DFT results

Ti5Si3 in P63/mcm, Al migration by the vacancy mechanism, on Ti's site, paired with a vacancy of Ti
functional: PBEsol on r2SCAN geometries
remark: not checked against measurements; activation energies built on it missed their lab check
migration energy along [001]: 2.63 eV
upper bound on the 3D migration barrier: 2.95 eV
peak energy of the highest impurity–vacancy exchange step, measured from the most strongly bound impurity–vacancy pair: 1.97 eV

reactant complex of the gas-phase reaction C6H5NH2 + Si(OH)3(Si(OH)3) → SiH(OH)3 + Si(OH)3(NHC6H5), singlet; second reactant: a molecular model of an oxygen vacancy, which is an Si-Si bond; surface modeled: silica
functional: ωB97X-D3(BJ)
silicon–nitrogen distance for the bond that the reaction forms: 3.65 Å
bond order (Mayer) of the Si–N bond formed on going from reactants to products: 0.00

hexagonal lanthanum sesquioxide in P$\bar{3}$m1, No. 164, $\mathrm{C_{La}}$, in its lowest form at each charge
functional: r²SCAN
remark: not checked against measurements
ΔV$_{rel}$ (q = +1, E$_{F}$ = E$_{V}$): 3.3 Å3
relaxation volume of the defect with charge +1, electron chemical potential at the CBM: 3.6 Å3
sensitivity of the defect formation energy to biaxial tensile strain in the (001) plane, charge state +1, electron chemical potential at the VBM: 217 meV/%
strain derivative of the defect formation energy for uniaxial stress along [100] (tensile strain positive), charge state +1, E$_{F}$ at the VBM, minimum over defect orientations: 41 meV/%
formation energy change per unit tensile strain under [100] uniaxial stress, highest value over orientations, q = +1, E$_{F}$ at the valence band maximum: 41 meV/%

amorphous oxide with a metal composition of In:Ga:Zn = 4:1:1, In atom (bonded to 5 O; to 6 O without the defect; 2.57 Å from the defect) at an O vacancy (charge +2; the missing O was bonded to 3 In and 1 Zn; nearest metals In at 2.4 Å, In at 2.6 Å, Zn at 2.6 Å, In at 2.7 Å and In at 3.3 Å)
functional: HSE06 on r2SCAN geometries
remark: such values missed their lab check, which had only other elements; a learned potential made the glass
C_Q(¹¹⁵In): 377 MHz